First-principles data

PBEsol on r2SCAN geometries run on Y substituted at the Ta position in non-crystalline Ta4N, average over sites (remark: not checked against measurements; a learned potential made the glass) finished: substitution energy (against bulk Y and bulk Ta) = 1.15 eV
rev-vdW-DF2 run on substitutional Zn on one Si site 5.6 Å below the Si-terminated ZrSi2(021) surface, axes labelled so that c < a < b (remark: this method missed its lab check on pure metals) finished: substitution energy (Zn taken from solid Zn, Si returned to solid Si) = 0.72 eV
r2SCAN+rVV10 on rescaled rev-vdW-DF2 geometries run on Sb substituting for one Ru atom in the top layer of the Al/Ru-terminated RuAl(110) surface (remark: the same calculation in rev-vdW-DF2 missed its lab check on pure metals; the slab may have a lower magnetic state) finished: substitution energy (Sb taken from gaseous SbH3 minus 3/2 H2, Ru returned to solid Ru) = -2.37 eV, segregation energy (from the like site 4.2 Å deep, negative if this site is favored) = -2.65 eV
RPBE on rescaled rev-vdW-DF2 geometries run on In_Si defect 5.0 Å beneath the Si/Ti-terminated (210) surface of TiSi, b shortest, a longest axis (b < c < a) (remark: the same calculation in rev-vdW-DF2 missed its lab check on pure metals) finished: substitution energy (In taken from gaseous InH3 minus 3/2 H2, Si returned to solid Si) = 0.67 eV
DFT-r2SCAN run on Be substituted at the Zr position in non-crystalline ZrB2, average over sites (remark: not checked against measurements; a learned potential made the glass) finished: substitution energy (against bulk Be and bulk Zr) = 2.70 eV
RPBE on rescaled rev-vdW-DF2 geometries run on ScSi(010) slab with one Pd atom substituted at the Si site 2.1 Å below its Sc-terminated surface, axes labelled so that c < a < b (remark: the same calculation in rev-vdW-DF2 missed its lab check on pure metals) finished: substitution energy (Pd taken from solid Pd, Si returned to solid Si) = 0.23 eV
rev-vdW-DF2 run on one scandium atom incorporated in gamma-phase TiAl at the aluminum lattice site 5.5 Å below the (110) surface terminated by aluminum, indexed on the four-atom unit cell (remark: this method missed its lab check on pure metals) finished: substitution energy (Sc taken from solid Sc, Al returned to solid Al) = 1.52 eV
BEEF-vdW on rescaled rev-vdW-DF2 geometries run on S in place of one Si atom 5.4 Å below the Si-terminated C49-TiSi2(021) surface, axes a < c < b (remark: the same calculation in rev-vdW-DF2 missed its lab check on pure metals; the real surface would probably be partly covered by its own adatoms) finished: substitution energy (S taken from gaseous H2S minus H2, Si returned to solid Si) = 0.52 eV
r2SCAN+rVV10 on rescaled rev-vdW-DF2 geometries run on substitutional Sb on one Al site 5.7 Å below the Al-terminated NiAl(100) surface (remark: the same calculation in rev-vdW-DF2 missed its lab check on pure metals; the clean slab may be magnetic) finished: substitution energy (Sb taken from gaseous SbH3 minus 3/2 H2, Al returned to solid Al) = 0.93 eV
rev-vdW-DF2 run on Al3Ta(110) slab with one Ir atom substituted at the Ta site 1.3 Å below its Al-terminated surface (remark: this method missed its lab check on pure metals) finished: substitution energy (Ir taken from solid Ir, Ta returned to solid Ta) = -0.06 eV, segregation energy (from the like site 4.0 Å deep, negative if this site is favored) = 0.09 eV
PBEsol on r2SCAN geometries run on In substituted at the Ti position in non-crystalline Ru50Ti50, average over sites (remark: not checked against measurements; a learned potential made the glass; only 1 site gave a value) finished: substitution energy (against bulk In and bulk Ti) = 1.02 eV
rev-vdW-DF2 run on Zr in place of one Al atom 4.1 Å below the Al/Co-terminated CoAl(110) surface (remark: this method missed its lab check on pure metals) finished: substitution energy (Zr taken from solid Zr, Al returned to solid Al) = 0.86 eV